Computed values

| compound | case | theory | remark | mean H-O ICOHP for added H bonded to 1 O [eV] | ICOBI bond index of the H–O bonds, averaged over added H with O coordination number 1 |
|---|---|---|---|---|---|
| hydroxylated bixbyite In2O3(111), with 3.4 bridging OH per nm², after adsorbing 0.6 HCl per nm² | 1.78 nm² cell | r²SCAN+rVV10 | a rebuilt layer, which a real surface needn't reach; from a provisional projection | -8.35 | 0.64 |
| hydroxylated m-ZrO2(-111) (4.5 bridging OH/nm²) after adsorption of 0.8 HF/nm² | 1.33 nm² cell | r²SCAN+rVV10 | a rebuilt layer, which a real surface needn't reach; from a provisional projection | -9.10 | 0.78 |
| otherwise bare amorphous HfO2 slab carrying 0.8 adsorbed HBr per nm² | 1.20 nm² cell | r²SCAN+rVV10 | from a provisional projection; one patch of a glass that a learned potential made | -9.26 | 0.79 |
| rearranged OH-bearing amorphous Al2O3 surface at an adsorbed HF coverage of 5.4 nm⁻² | 1.11 nm² cell | r²SCAN+rVV10 | a rebuilt layer, which a real surface needn't reach; from a provisional projection; one patch of a glass that a learned potential made | -9.13 | 0.73 |